Computed values

According to GGA-PBEsol, Sn substituting for Sb (8-fold site) in Cs6AlSb3 (P21/m) (1 in 12) has a net spin moment of the cell of 1 μB and a largest spin moment on one atom of 0.202 μB.
According to SevenNet-0 (machine-learned potential), neutral interstitial F in NaCaYF$_{6}$ (P3) (27-site supercell, all Δμ = 0 relative to the elemental phases) has a formation energy of 0.55 eV.
At the HLE17 level, Br on the Se site (site 2 of 2) in Y$_{5}$SbSe$_{4}$ (C2/m) (substituted fraction x = 1/20) shows a density of states within about 0.4 eV of the Fermi level of 0.539 states/eV per atom.
At the r²SCAN level, Bi substituting for Sn in ScFe2SnO6 (R3) (1 in 4) (remark: doubtful) shows a substitution energy of 1.25 eV.
According to GGA-PBEsol, a neutral interstitial H atom in Ti$_{3}$Cu$_{2}$Al (P4/mmm) (24-site supercell, all Δμ = 0 relative to the elemental phases) has a formation energy of -0.45 eV.
According to GGA-PBEsol, Pb$_{7}$GaSn (P312) has a density of states within about 0.4 eV of the Fermi level of 0.432 states/eV per atom.
According to DFT-LDA, Al on the Co site (site 2 of 3) in Fe$_{7}$Co$_{5}$Ni$_{2}$ (P4/mmm) (20% Al doping) has a density of states within about 0.4 eV of the Fermi level of 1.200 states/eV per atom, a spin polarisation near the Fermi level of -67.72 %, a net spin moment of the cell of 25.39 μB and a largest spin moment on one atom of 2.709 μB.
According to r²SCAN, Gd$_{2}$Nb$_{2}$PO$_{7}$ (P1) (closely spaced impurity pair) has a net spin moment of the cell of 28 μB and a largest spin moment on one atom of 6.753 μB.
According to GGA-PBEsol, a neutral vacancy on the Al sublattice (site 1 of 2) in Ga$_{3}$Al$_{4}$N$_{7}$ (C2/m) (42-atom supercell) has a calculated widest gap near the Fermi level of 2.280 eV and a calculated gap between filled and empty levels of 0.000 eV.
At the r2SCAN+SOC level, the (110) surface of VTc (Pm-3m) (6.3 Å film) shows a surface energy of 3.27 J/m².
At the r²SCAN level, MgAl$_{2}$SeS$_{3}$ (Cm) shows a shear modulus (Hill average) of 23.12 GPa, a Young's modulus (Hill average) of 59.52 GPa, an energy of mixing from MgAl2Se4 and MgAl2S4 in the I-42m structure of 3.978 meV/atom, a Poisson's ratio (Hill average) of 0.287, a longitudinal speed of sound in a polycrystal of 5.397 km/s and a transverse speed of sound in a polycrystal of 2.950 km/s.
According to HSE, a ScPd$_{7}$Ga$_{2}$(100) slab (I4/mmm) (6.0 Å thick layer) (remark: doubtful: it includes the strain energy of another functional's geometry) has a surface energy of 1.50 J/m².